formula  space group  case  theory  result  experiment
Ti4SnGeAs2Te4  I-42m, #121  external pressure of 4.5 GPa  r2SCAN+D3(BJ)  electronic density of states near the Fermi level (within about 0.4 eV) 0.458 states/eV per atom  -
MgLaPt2Zn2 intermetallic  P-3m1, #164  -  DFT-HSE06  formation energy per atom -0.88 eV per atom  -
Sc4NiCu3 intermetallic  P4/mmm, #123  -  DFT-r2SCAN  formation energy per atom -0.34 eV per atom  -
Sc4GaN5 (scandium gallium nitride)  R-3m, #166  -  r2SCAN+D3(BJ)  formation energy per atom -1.86 eV per atom  -
AuInTe2 (gold indium telluride)  P1, #1  -  HSE06+D3(BJ)  formation energy per atom -0.17 eV per atom  -
NbPd intermetallic  P4/nmm, #129  -  DFT (LDA)  cell volume per atom 15.8 Å3/atom  -
Cu2GeS3  Cmc21, #36  -  PET-MAD-S 1.6 (machine-learned potential)  shear modulus (VRH average) 33.09 GPa; Young's modulus E in the Hill approximation 86.95 GPa; polycrystalline Poisson's ratio ν (Hill average) 0.314; longitudinal wave speed cL in a polycrystal 5.220 km s⁻¹; transverse sound velocity vt of the polycrystalline aggregate 2.719 km s⁻¹; Debye temperature ΘD from the average sound velocity 343.8 K  Cu2GeS3 (Cc): Debye temperature 254 K (300 K); Cu2GeS3 (high-temperature cubic, F-43m): longitudinal speed of sound 5.66 km/s (polycrystal, ultrasonic)
ZrTi2CuN (zirconium titanium copper nitride)  P4/mmm, #123  -  DFT-HSE06  calculated band-gap energy 0.00 eV  -